Simulation summary

[HSE06] NbRu3Al2 in Cmmm: electronic density of states near the Fermi level (within about 0.2 eV) = 0.209 states/eV per atom
[PBEsol] IrMo2Ti in F-43m, constrained to the TiMo2Al lattice: electronic density of states near the Fermi level (within about 0.2 eV) = 0.842 states/eV per atom, ⟨v_F⟩ = 3.234 10⁵ m/s, unscreened plasma energy averaged over polarisation directions = 4.128 eV, ρ × λ (directional average) = 11.14 10⁻¹⁶ Ω m²
[PBEsol] HfCuGe in P63/mmc: electronic density of states near the Fermi level (within about 0.2 eV) = 0.356 states/eV per atom, unscreened plasma energy averaged over polarisation directions = 4.168 eV, ω_p (basal plane) = 3.463 eV, c-axis unscreened plasma energy = 5.303 eV, ρ × λ (directional average) = 15.93 10⁻¹⁶ Ω m², basal-plane resistivity scaling figure of merit (ρ_0λ) = 21.76 10⁻¹⁶ Ω m²
[MS1] Ca2Cu3 in P-3m1: electronic density of states near the Fermi level (within about 0.2 eV) = 0.515 states/eV per atom
[r²SCAN+SOC] Si4TiW in F222: electronic density of states near the Fermi level (within about 0.2 eV) = 0.278 states/eV per atom
[rMS-RPBEl] F6FeNi in R-3: electronic density of states near the Fermi level (within about 0.2 eV) = 0.524 states/eV per atom, spin polarization near the Fermi level = 99.86 %, maximum spin magnetic moment on a single atom = 3.752 Bohr magnetons
[SOGGA] MoTa2 in Fmmm: electronic density of states near the Fermi level (within about 0.2 eV) = 0.889 states/eV per atom, ⟨v_F⟩ = 5.917 10⁵ m/s
[optB88-vdW] ordered Ge0.8Sn0.2 in R3m: electronic density of states near the Fermi level (within about 0.2 eV) = 0.073 states/eV per atom